Computed values

formula; space group; theory; result
BaY₂Se₄; Pnma; r²SCAN+rVV10; "average volume of barium atoms by Bader partitioning 26.7 Å^3; average volume of yttrium atoms by Bader partitioning 15.3 Å^3; average volume of selenium atoms by Bader partitioning 35.9 Å^3"
Sc₄RuCu₂; R3̄m; r²SCAN; "average volume of scandium atoms by Bader partitioning 12.8 Å^3; average volume of ruthenium atoms by Bader partitioning 25.4 Å^3; average volume of copper atoms by Bader partitioning 27.0 Å^3"
AgZnGa₂; C2/c; r²SCAN; "average volume of silver atoms by Bader partitioning 19.1 Å^3; average volume of zinc atoms by Bader partitioning 14.6 Å^3; average volume of gallium atoms by Bader partitioning 16.9 Å^3"
Ni₄Zn₅Ga; C2/m; r²SCAN; "average volume of nickel atoms by Bader partitioning 12.4 Å^3; average volume of zinc atoms by Bader partitioning 13.5 Å^3; average volume of gallium atoms by Bader partitioning 13.2 Å^3"